Compound & Symmetry & System & Method & Result \\
\hline
diamond cubic Si & Fd-3m & C on Si's site next to interstitial C, charge -1, spin 1/2, about C2v symmetry, nucleus: Si with 4 Si at 2.35 to 2.36 Å, 9.24 Å from the atom with the most spin, mean of 4 alike & HSE06 & site spin magnetisation (Voronoi-cell integration) 0.002 electrons \\
4H-SiC & P63mc & V_C–Ge_Si center, 4H polytype, charge -1, spin 1/2, on the hexagonal site of C and the hexagonal site of Si, about C1 symmetry, nucleus: Si with 3 C at 1.88 to 1.91 Å, with the most spin & HSE06 & site spin magnetisation (Voronoi-cell integration) 0.367 electrons; PAW-sphere s spin population of the atom 0.049 electrons; PAW-sphere p spin population of the atom 0.136 electrons; integrated d spin density inside the atomic PAW sphere 0.003 electrons \\